Computed values

r²SCAN+rVV10 run on Fr2KDyCl6 [Fm-3m, cubic] (remark: 4f levels left out) finished: energy above hull = 0.0 meV/atom, density = 4.18 g/cm³, formation energy with spin-orbit coupling = -2.525 eV/atom
r²SCAN run on CuAl2Se4 [I-42m, tetragonal] finished: resistivity times mean free path along worst axis = 60.5 ×10⁻¹⁶ Ω m²
r²SCAN run on Cu2InBS4 [I-4] finished: electrons per atom (filled shells, S 3p) = 4.6, band centre from the valence band top (filled shells, S 3p) = -4.26 eV
r²SCAN run on La4CuGe3 [Pmm2, orthorhombic] finished: net moment = 0.01 μB per atom
HSE run on Y8Se3S4 [C2/m] finished: theoretical band gap = 0.00 eV
r²SCAN run on Ba2AgIn2 [C2/m] finished: mean Bader basin volume (Ba) = 30.4 Å³, mean Bader basin volume (Ag) = 31.5 Å³, mean Bader basin volume (In) = 35.8 Å³
r²SCAN run on ErRh4B4 [P42/nmc] finished: absorption of a small sphere in water (400 to 700 nm) = 14 μm²/μm³, absorption of a small sphere in water (700 to 1350 nm) = 5.2 μm²/μm³
r²SCAN run on Y2Ag3MgSe6 [C2/m, monoclinic] finished: mean Bader basin volume (Ag) = 20.3 Å³, mean Bader basin volume (Y) = 15.1 Å³, mean Bader basin volume (Mg) = 6.5 Å³, mean Bader basin volume (Se) = 31.1 Å³
r²SCAN+rVV10 run on CaGa2I8 [C2/m, monoclinic] finished: quadrupole coupling size (Ga) = 11.5 MHz, highest NQR line (Ga) = 5.77 MHz
HSE run on MnIrGe2 [P2_1, monoclinic] finished: theoretical band gap = 0.00 eV
r²SCAN+rVV10 run on Co2MnTe6 [C2/m, monoclinic] finished: quadrupole coupling size (Mn) = 8.49 MHz, highest NQR line (Mn) = 2.34 MHz
r²SCAN run on Ba2Ag2Sn [C2/c, monoclinic] finished: volume = 30.9 Å³ per atom
r²SCAN run on Tb3CuGeSe7 [P6_3, hexagonal] finished: distance to the next valence band = 0.00 eV
r²SCAN+rVV10 run on BaPtBi2 [Cmcm] finished: colour CIELAB (L*) = 73, colour CIELAB (a*) = 1, colour CIELAB (b*) = 2, colour CIELAB (C*) = 2
r²SCAN run on BiRhGeO6 [P-31c] finished: nearest neighbours (Ge–O) = 1.89 Å, nearest neighbours (Rh–O) = 1.95 Å, nearest neighbours (Bi–O) = 2.34 Å
r²SCAN run on CoSn4 [Ccce, orthorhombic] finished: states at Fermi level with spin-orbit coupling = 0.38 per eV per atom
r²SCAN run on Cs4Rb2Zn2O5 [C2/m, monoclinic] finished: electrons per atom (filled shells, O 2p) = 5.4, band centre from the valence band top (filled shells, O 2p) = -1.18 eV
r²SCAN run on VFe2Pt6 [Fmmm, orthorhombic] finished: site moments (V) = -1.56 μB, site moments (Fe) = 3.31 μB
r²SCAN run on RbF2 [I4/mmm, tetragonal] finished: hole mass (in the ab plane) = 20 m_e, hole mass (along c) = 7.0 m_e
r²SCAN run on Ca2ScPt7P3 [I-4m2, tetragonal] finished: energy of formation = -1.15 eV per atom
r²SCAN+rVV10 run on Rb2NiMnSe4 [Fddd, orthorhombic] finished: states at the Fermi level per eV per atom of its element (Ni 3d) = 0.50, states at the Fermi level per eV per atom of its element (Mn 3d) = 0.51, states at the Fermi level per eV per atom of its element (Se 4p) = 0.47
r²SCAN run on Ca2Au3Ga2 [Cmcm] finished: nearest neighbours (Au–Ga) = 2.58 Å, nearest neighbours (Ca–Au) = 3.07 Å
r²SCAN run on Sr2Mg17 [R-3m, rhombohedral] finished: permittivity at 633 nm (ε1) = -24, permittivity at 633 nm (ε2) = 16
r²SCAN run on V4WRu3 [Pmmm] finished: mean Bader charge (V) = 1.02 e, mean Bader charge (W) = -0.64 e, mean Bader charge (Ru) = -1.15 e